Computed values

crystal, case, functional, remark, result
gaseous GeH2FCl, name: chlorofluorogermane, binary-encounter-Bethe (BEB) theory on Hartree-Fock orbitals with an ωB97M-V threshold, -, σ_max (total electron-impact ionization) 7.39 Å²
gaseous TiCl4, name: titanium tetrachloride, binary-encounter-Bethe (BEB) theory on Hartree-Fock orbitals with an ωB97M-V threshold, not checked against measurements; Hartree-Fock's electronic state may differ from DFT's, σ_max (total electron-impact ionization) 14.7 Å²; incident electron energy at maximum ionization cross section 73 eV
gaseous CoH(CO)2, name: dicarbonylhydridocobalt, binary-encounter-Bethe (BEB) theory on Hartree-Fock orbitals with an ωB97M-V threshold, not checked against measurements; its ionization threshold is unsure; Hartree-Fock's electronic state may differ from DFT's, σ_max (total electron-impact ionization) 8.18 Å²; incident electron energy at maximum ionization cross section 99 eV
gaseous RhCl2(OH), name: dichloro(hydroxo)rhodium, binary-encounter-Bethe (BEB) theory on Hartree-Fock orbitals with an ωB97M-V threshold, not checked against measurements; Hartree-Fock's electronic state may differ from DFT's; a ground state's spin is unsure, σ_max (total electron-impact ionization) 12.1 Å²; incident electron energy at maximum ionization cross section 81 eV